Calculated properties

| Compound | System | Functional | Result |
|---|---|---|---|
| gaseous Mo(CO)4(PH3)⁻ | doublet, anion of: tetracarbonyl(phosphine)molybdenum | ωB97X-D3(BJ) | smallest molybdenum–carbon internuclear separation (central atom to ligand) 1.927 Å; longest centre–ligand distance r_max(Mo–C) 2.023 Å; d(Mo–P) 2.415 Å; smallest C–Mo–C bond angle 91 degrees; maximum C-Mo-C angle 165 degrees; θ_min(C–Mo–P) 88 degrees |
| cyclo-CCCH2CH2CHCHCHCH2_ads at the Rh(211) surface | - | rev-vdW-DF2 | closest C(ads)–Rh(surf) contact 2.02 Å; longest C–C bond in the adsorbed species 1.56 Å |